Calculated properties

the reaction Ru(CH2CHCHCH2)(PhEt)* → Ru(CH2CHCHCH2)* + PhEt* on Ru(10-15) precovered with 5.9 NH per nm², 1.69 nm² cell, PhEt: ethylbenzene
functional: harmonic transition-state theory on r2SCAN+rVV10//rev-vdW-DF2
remark: the same calculation in rev-vdW-DF2 missed its lab check on clean surfaces' barriers; the layer rearranges into a higher form than its reference, and a lower one may exist; the barrier may be far too high, as the path may not begin at the reactant's lowest pose; the search may have missed a lower arrangement of the layer; may be too fast, as any rise to the separated fragments isn't counted
log10 of the forward rate constant in s⁻¹ (200 °C): 1.9
log10 of the forward rate constant in s⁻¹ (300 °C): 3.8
log10 of the forward rate constant in s⁻¹ (400 °C): 5.2

the reaction CF2* → CF* + F* on Rh(100)
functional: harmonic transition-state theory on RPBE//rev-vdW-DF2
log10 of the forward rate constant in s⁻¹ (200 °C): 8.5
log10 of the forward rate constant in s⁻¹ (300 °C): 9.2
log10 of the forward rate constant in s⁻¹ (400 °C): 9.7
log10 of the backward rate constant in s⁻¹ (300 °C, per site at unit coverages): 2.1